CuMg2GaSe4 in I-42m, Li on Mg's site, in the growth that favours it most by r2SCAN with HSE06 band edges (remark: further charges may be stable) -> charge-state 0 formation energy (E_F at the VB maximum) 0.77 eV, charge-state -1 formation energy (E_F at the VB maximum) 1.26 eV